Calculated properties

r2SCAN ΔSCF on r2SCAN+rVV10 geometries gives an O atom (in C8H24N4O3Ta; bonded to 2 O) of the adsorbed product of the step O-Ta(NMe2)4* + O3 → O-Ta(NMe2)3(NMeCH2-OOOH)* (earlier: Ta(NMe2)5 binds at O-H and loses NMe2 as HNMe2) on α-cristobalite SiO2(101) surface with 4.9 single silanol groups per nm² (coverage 0.61 per nm²) (remark: its lab check passed, but had no case like this; the product may have lower forms; less sure, as electrons probably drifted into a level that the hole pulls down) a binding energy Eb of the oxygen 1s level with respect to the vacuum level of the surface without adsorbates (calibrated to one measured line) of 539.87 eV, an oxygen 1s core-electron binding energy shift (ΔCEBE) from the same level in the substrate of 1.90 eV and a final-state contribution to the O 1s core-level shift relative to the substrate peak of -1.23 eV.
HSE06 ΔSCF on r2SCAN+rVV10 geometries gives an O atom (in C2H6GaO; bonded to H and Ga, and to Ga of the surface; accepting an H bond from O) of the adsorbed product of the step O-GaEt2* + H2O → O-GaEt(OH)* + C2H6 (earlier: GaEt3 binds at O-H and loses Et as C2H6) on hydroxylated β-Ga2O3(010), with 5.8 terminal OH and 5.8 bridging OH per nm² (coverage 0.73 per nm²) (remark: its lab check passed, but had no case like this; the product may have lower forms) a binding energy Eb of the oxygen 1s level with respect to the vacuum level of the surface without adsorbates (calibrated to one measured line) of 537.24 eV and an oxygen 1s core-electron binding energy shift (ΔCEBE) from the same level in the substrate of 1.48 eV.
HSE06 ΔSCF on r2SCAN+rVV10 geometries predicts that a surface O atom (bonded to H and 2 Hf; donating an H bond to O; 0.2 Å above the adsorbate-free surface's top heavy atom) beside reacted acetylacetone (enol) (split into C5H7O2 (on Hf) and H (on O)) on pristine am-HfO2 surface (coverage 0.84 per nm²) (remark: its lab check passed, but had no case like this; one small patch, and a learned potential made the glass; other products may be lower) has a binding energy Eb of the oxygen 1s level with respect to the vacuum level of the surface without adsorbates (calibrated to one measured line) of 537.52 eV and an oxygen 1s core-electron binding energy shift (ΔCEBE) from the same level in the substrate of 1.90 eV.
HSE06 ΔSCF on r2SCAN+rVV10 geometries predicts that an O atom (in CH3AlClO3; bonded to O and Al; accepting an H bond from O) of the adsorbed product of the step O-AlMeCl* + O3 → O-AlCl(OOOMe)* (earlier: AlMe2Cl monomer binds at O-H and loses Me as CH4) on α-Al2O3 (0001) (hydroxylated, bridging OH: 15.3 nm⁻²) (coverage 0.73 per nm²) (remark: its lab check passed, but had no case like this; the product may have lower forms; less sure, as electrons probably drifted into a level that the hole pulls down) has a binding energy Eb of the oxygen 1s level with respect to the vacuum level of the surface without adsorbates (calibrated to one measured line) of 536.16 eV and an oxygen 1s core-electron binding energy shift (ΔCEBE) from the same level in the substrate of 2.01 eV.
PBEsol ΔSCF on r2SCAN+rVV10 geometries predicts that a surface O atom (bonded to 3 Zn, and to Zn of the adsorbate; level with the adsorbate-free surface's top heavy atom) beside the adsorbed product of the step O-ZnEt* + N2O → O-Zn(OEt)* + N2 (earlier: ZnEt2 binds at O-H and loses Et as C2H6) on (0001)-oriented wurtzite-phase ZnO, surface-hydroxylated to 5.6 bridging OH groups/nm² (coverage 0.92 per nm²) (remark: its lab check passed, but had no case like this; the slab has an unscreened polarization field; the slab's own field lowers the top's lines by roughly 0.2 eV against the substrate's; the product may have lower forms) has a binding energy Eb of the oxygen 1s level with respect to the vacuum level of the surface without adsorbates (calibrated to one measured line) of 532.97 eV and an oxygen 1s core-electron binding energy shift (ΔCEBE) from the same level in the substrate of -0.55 eV.
HSE06 ΔSCF on r2SCAN+rVV10 geometries gives a surface O atom (bonded to 3 La, and to Ta of the adsorbate; 0.2 Å below the adsorbate-free surface's top heavy atom) beside the adsorbed product of the step O-H* + O-Ta(NMe2)4* → (O)2Ta(NMe2)3* + HNMe2 (earlier: Ta(NMe2)5 binds at O-H and loses NMe2 as HNMe2) on hydroxyl-covered hexagonal La2O3(0001) bearing 10.0 OH groups per square nanometer (coverage 0.83 per nm²) (remark: its lab check passed, but had no case like this; one of several forms of this termination; the surface is metastable, as it has a lower form; the product may have lower forms; a little less sure, as it converged slowly) a binding energy Eb of the oxygen 1s level with respect to the vacuum level of the surface without adsorbates (calibrated to one measured line) of 532.51 eV.
r2SCAN ΔSCF on r2SCAN+rVV10 geometries gives an O atom (bonded to H and C, and to Ti of the surface; donating an H bond to F) of intact adsorbed iPrOH on fluorinated anatase TiO2(101) surface holding 5.2 bridging and 5.2 terminal F per nm² (coverage 0.86 per nm²) (remark: its lab check passed, but had no case like this) a binding energy Eb of the oxygen 1s level with respect to the vacuum level of the surface without adsorbates (calibrated to one measured line) of 539.43 eV, an oxygen 1s core-electron binding energy shift (ΔCEBE) from the same level in the substrate of 2.09 eV, an O 1s XPS shift due to initial-state effects, measured from the substrate's own peak of 0.38 eV and a final-state contribution to the O 1s core-level shift relative to the substrate peak of 1.71 eV.
PBEsol ΔSCF on r2SCAN+rVV10 geometries predicts that an O atom (bonded to H and C, and to Si of the surface) of intact adsorbed MeOH on bare β-Si3N4(10-10) (coverage 0.76 per nm²) (remark: its lab check passed, but had no case like this) has a binding energy Eb of the oxygen 1s level with respect to the vacuum level of the surface without adsorbates (calibrated to one measured line) of 542.18 eV.